DFT results

binary-encounter-Bethe (BEB) theory on Hartree-Fock orbitals with an ωB97M-V threshold predicts that gaseous AlH2(NMe3) (name: dihydrido(trimethylamine)aluminium) (remark: not checked against measurements) has a peak value of the total electron ionisation cross-section Q_ion of 14.6 Å² and an electron energy at which the ionization cross section peaks of 66 eV.
binary-encounter-Bethe (BEB) theory on Hartree-Fock orbitals with an ωB97M-V threshold predicts that gaseous Mo(NtBu)2(NH2)2 (name: diamidobis(tert-butylimido)molybdenum) (remark: not checked against measurements; Hartree-Fock's electronic state may differ from DFT's) has a peak value of the total electron ionisation cross-section Q_ion of 34.3 Å² and an electron energy at which the ionization cross section peaks of 77 eV.
binary-encounter-Bethe (BEB) theory on Hartree-Fock orbitals with an ωB97M-V threshold gives gaseous Hf(OMe) (name: methoxohafnium) (remark: not checked against measurements; its ionization threshold is unsure; Hartree-Fock's electronic state may differ from DFT's) a peak value of the total electron ionisation cross-section Q_ion of 10.5 Å² and an electron energy at which the ionization cross section peaks of 60 eV.
binary-encounter-Bethe (BEB) theory on Hartree-Fock orbitals with an ωB97M-V threshold predicts that gaseous GeCl2I2 (name: dichlorodiiodogermane) (remark: not checked against measurements) has a peak value of the total electron ionisation cross-section Q_ion of 18.4 Å² and an electron energy at which the ionization cross section peaks of 62 eV.
binary-encounter-Bethe (BEB) theory on Hartree-Fock orbitals with an ωB97M-V threshold gives gaseous AlMe3(AsH3) (name: (arsine)trimethylaluminium) (remark: not checked against measurements) a peak value of the total electron ionisation cross-section Q_ion of 17.8 Å² and an electron energy at which the ionization cross section peaks of 65 eV.
binary-encounter-Bethe (BEB) theory on Hartree-Fock orbitals with an ωB97M-V threshold predicts that gaseous GaCl (name: gallium monochloride) has a peak value of the total electron ionisation cross-section Q_ion of 6.51 Å².
binary-encounter-Bethe (BEB) theory on Hartree-Fock orbitals with an ωB97M-V threshold predicts that gaseous SiEtCl3 (name: trichloro(ethyl)silane) (remark: not checked against measurements) has a peak value of the total electron ionisation cross-section Q_ion of 16.7 Å² and an electron energy at which the ionization cross section peaks of 72 eV.
binary-encounter-Bethe (BEB) theory on Hartree-Fock orbitals with an ωB97M-V threshold predicts that gaseous GeMe3(NCO) (name: (isocyanato)trimethylgermane) (remark: not checked against measurements) has a peak value of the total electron ionisation cross-section Q_ion of 15.5 Å² and an electron energy at which the ionization cross section peaks of 78 eV.
binary-encounter-Bethe (BEB) theory on Hartree-Fock orbitals with an ωB97M-V threshold gives gaseous TaCl3(OEt) (name: trichloro(ethoxo)tantalum) (remark: not checked against measurements; Hartree-Fock's electronic state may differ from DFT's) a peak value of the total electron ionisation cross-section Q_ion of 19.3 Å² and an electron energy at which the ionization cross section peaks of 76 eV.
binary-encounter-Bethe (BEB) theory on Hartree-Fock orbitals with an ωB97M-V threshold gives gaseous Al(nPr)Cl2 (name: dichloro(propyl)aluminium) (remark: not checked against measurements) a peak value of the total electron ionisation cross-section Q_ion of 16.5 Å² and an electron energy at which the ionization cross section peaks of 71 eV.
binary-encounter-Bethe (BEB) theory on Hartree-Fock orbitals with an ωB97M-V threshold predicts that gaseous SiF2BrI (name: bromodifluoroiodosilane) (remark: not checked against measurements) has a peak value of the total electron ionisation cross-section Q_ion of 12.0 Å² and an electron energy at which the ionization cross section peaks of 72 eV.
binary-encounter-Bethe (BEB) theory on Hartree-Fock orbitals with an ωB97M-V threshold predicts that gaseous ZrEtCl (name: chloro(ethyl)zirconium) (remark: not checked against measurements; Hartree-Fock's electronic state may differ from DFT's; a ground state's spin is unsure) has a peak value of the total electron ionisation cross-section Q_ion of 14.2 Å² and an electron energy at which the ionization cross section peaks of 66 eV.
binary-encounter-Bethe (BEB) theory on Hartree-Fock orbitals with an ωB97M-V threshold gives gaseous Mg(EtCp)2 (name: bis(ethylcyclopentadienyl)magnesium) (remark: not checked against measurements) a peak value of the total electron ionisation cross-section Q_ion of 34.3 Å² and an electron energy at which the ionization cross section peaks of 72 eV.
binary-encounter-Bethe (BEB) theory on Hartree-Fock orbitals with an ωB97M-V threshold predicts that gaseous PBr (name: phosphorus monobromide) (remark: not checked against measurements) has a peak value of the total electron ionisation cross-section Q_ion of 7.82 Å² and an electron energy at which the ionization cross section peaks of 58 eV.
binary-encounter-Bethe (BEB) theory on Hartree-Fock orbitals with an ωB97M-V threshold predicts that gaseous YH2(NH2) (name: amidodihydridoyttrium) (remark: not checked against measurements; Hartree-Fock's electronic state may differ from DFT's) has a peak value of the total electron ionisation cross-section Q_ion of 8.51 Å² and an electron energy at which the ionization cross section peaks of 64 eV.
binary-encounter-Bethe (BEB) theory on Hartree-Fock orbitals with an ωB97M-V threshold predicts that gaseous SnH(vinyl) (name: hydrido(vinyl)tin) (remark: not checked against measurements) has a peak value of the total electron ionisation cross-section Q_ion of 9.96 Å² and an electron energy at which the ionization cross section peaks of 58 eV.